O/Pt/Ir/Pt(111) at +1% strain | BEEF-vdW (Quantum ESPRESSO) | O adsorption energy at 1/4 ML -1.02 eV | O adsorption energy from 1/4 to 1/2 ML -0.63 eV | change in work function at 1/4 ML 0.50 eV | upright O vibration at 1/4 ML 390 cm⁻¹
Al hopping along Si¹⁺-Si³⁺-O at a rough Si(001)/SiO2 interface (entry 16: Si-Si 2.34 Å, Si-O-Si 138°) with charge +2 | r²SCAN (CP2K, relaxed, mesh: 1) | energy change in the hop -0.578 eV | migration barrier 1.83 eV
a Σ17(410) grain boundary in Cu with S for its roomy atom and S for its tight atom | LDA (CP2K, unrelaxed, minimal basis) | specific resistance 0.662 fΩ m²
oxygen on Re(0001) at -4% strain | PET-MAD (a learned potential) | O adsorption energy at 1/4 ML -4.51 eV | O adsorption energy from 1/4 to 1/2 ML -4.37 eV | O adsorption energy from 1/2 to 1 ML -3.67 eV | upright O vibration at 1/4 ML 572 cm⁻¹
O2 with 3/4 ML coadsorbed oxygen on a V(110)-supported Re monolayer at -2.5% strain | BEEF-vdW (Quantum ESPRESSO) (remark: may be unconverged) | work function before O2 arrives 6.65 eV
Mo Σ5(310) GB with O inserted into cavity 1 | LDA (VASP, on a learned potential's structure) | segregation energy per defect -1.77 eV | boundary energy -0.0888 J/m²
a (10-11) grain boundary in Ru with O for its roomy atom and O for its tight atom | PET-MAD (a learned potential) | segregation energy per defect -1.67 eV | boundary energy -3.66 J/m² | excess volume 1.17 Å
atom of aluminum inserted among 1 Ti and 5 Ge neighbours in a void of the amorphous Ti0.50Ge0.50 contact film on Ge (sample no. 3, site no. 1) | PET-MAD (a learned potential, unrelaxed) | segregation energy from the bulk 0.671 eV
As-for-Ge substitution at plane 3, site 1 (4-fold coordinated by Ge) in a-Ti0.50Ge0.50-on-Ge contact sample 2 | HSE06 (VASP, unrelaxed) | segregation energy from the bulk -0.513 eV | shift of the electron barrier -0.612 eV
antimony diffusing via Si⁰–Si³⁺–O at the SiO2/Si(111) interface (model A, entry 30, Si–Si bond length 2.39 Å, Si–O–Si bond angle 136°) | HSE06 (VASP, on relaxed structures) | formation energy relative to the atom in crystalline Si 1.71 eV | energy change in the hop 1.46 eV
As_Si at the a-Ti0.50Si0.50/Si contact (plane 4, site 3, 4 Si neighbours, wide sample 1) | a tunnelling model on r²SCAN (VASP, relaxed) | log10 of the contact resistivity in Ω cm² -9.45
S_Ge in the film at the a-Ti0.50Ge0.50/Ge interface (sample 4, site 2, neighbors: 5 Ge) | PET-MAD (a learned potential, unrelaxed) | segregation energy from the bulk -1.32 eV
As in a void on the film side of the a-Ti0.50(Si,Ge)0.50/Si0.5Ge0.5 interface (sample 5, site 3, coordinated by 3 Ti, 3 Ge and 2 Si) | r²SCAN (VASP, relaxed) | segregation energy from the bulk 0.128 eV | shift of the electron barrier -0.0162 eV | volume added by the dopant 7.56 Å³
chemisorbed oxygen on W(110) dosed at 400 K with 30 L of O2 | kinetic Monte Carlo on the mean of r²SCAN and BEEF-vdW | oxygen coverage 0.75 ML
Sb for Ge in plane 4 (site 3, with 1 Ge and 3 Si as neighbours) at a contact of amorphous Ti0.50(Si,Ge)0.50 on Si0.5Ge0.5, sample 4 | r²SCAN (VASP, relaxed, force limit: 0.01, spin orbit: False) | segregation energy from the bulk -0.408 eV | shift of the electron barrier -0.475 eV | volume added by the dopant 10.5 Å³
Cu Σ11(113) GB with a loose-site vacancy | PET-MAD (a learned potential) | segregation energy per defect -1.19 eV | boundary energy 0.341 J/m² | excess volume 0.152 Å
formation of H3Ge–AlF–Cl by insertion of AlF into H3Ge–Cl | OrbMol (a learned potential, on PBE0 structures) | binding energy of the complex 18.45 kJ/mol | reaction energy -156.46 kJ/mol
atom of phosphorus inserted among 1 Ti and 6 Si neighbours in a void of the amorphous Ti0.50Si0.50 contact film on Si (sample no. 22, site no. 3) | HSE06+SOC | segregation energy from the bulk -0.545 eV | shift of the electron barrier -0.119 eV
a Σ17(334) grain boundary in Mo with its roomy atom taken out and its tight atom taken out | PET-MAD (a learned potential) | segregation energy per defect -1.42 eV | excess volume 0.446 Å
Ru (10-12) grain boundary | r²SCAN (our DFT code, on a learned potential's structure, coarse mesh) | boundary energy 0.978 J/m²
Ru grain boundary on (11-21) with its loosely packed Ru atom replaced by S | r²SCAN (our DFT code, on a learned potential's structure) | specific resistance 0.8244 fΩ m²
S migration along Si²⁺-O-Si⁴⁺ at the Si(001)/SiO2 interface under -1.5% strain (model B, across site 21, Si-O-Si angle 150°) | HSE06 | energy change in the hop 0.187 eV | migration barrier 0.802 eV
B-for-Si substitution at plane 5, site 1 (4-fold coordinated by Si) in a-Ti0.50Si0.50-on-Si contact sample 3 | HSE06+SOC | segregation energy from the bulk -0.97 eV | shift of the electron barrier 1.03 eV
a Σ3(112) grain boundary in Mo with O in hole 3 and C for its roomy atom and O for its tight atom | PET-MAD (a learned potential) | segregation energy per defect -1.42 eV | boundary energy -5.00 J/m² | excess volume 2.32 Å
2HF + F2(HO)Si-OH reaction | CCSD(T) at the basis limit | barrier 0.066 eV | reaction energy -0.359 eV
a (10-14) grain boundary in Ru with C in hole 1 and C in hole 2 and O for its tight atom | PET-MAD (a learned potential) | segregation energy per defect -1.11 eV | boundary energy -0.366 J/m² | excess volume 0.793 Å
Sb-for-Si substitution at plane 2, site 4 (4-fold coordinated by Si) in a-Ni0.50Si0.50-on-Si contact sample 3 | PET-MAD (a learned potential, unrelaxed) | segregation energy from the bulk -0.398 eV
Si diffusion jump via O-Ge-O, with Ge occupying the Si⁴⁺ site, in SiO2/Si(110) interface model B (around site 9, ∠Si-O-Si = 130° and 122°) | PET-MAD (a learned potential) | formation energy relative to the atom in crystalline Si 2.55 eV | energy change in the hop -1.69 eV
(20-23) grain boundary in Ru with S at interstitial site 1, O at interstitial site 2 and substitutional O at the compressed site | r2SCAN | segregation energy per defect -1.88 eV | boundary energy -1.24 J/m² | excess volume 1.04 Å
oxygen on the (111) face of palladium | BEEF-vdW (VASP, free layers: 2, k points: 12, layers: 6) | O adsorption energy at 1/4 ML -1.11 eV | change in work function at 1/4 ML 0.62 eV
a Σ17(223) grain boundary in Cu with C in hole 2 and S for its tight atom | r²SCAN (our DFT code, relaxing) | segregation energy per defect -0.368 eV | boundary energy 0.266 J/m² | excess volume 0.876 Å | specific resistance 0.8008 fΩ m²
Se hopping along Si⁴⁺-N(for O)-Ge(for Si⁴⁺) in amorphous SiO2, model B (across 1: Si-O-Si 114°) | PET-MAD (a learned potential) | energy change in the hop -0.397 eV | migration barrier 0.969 eV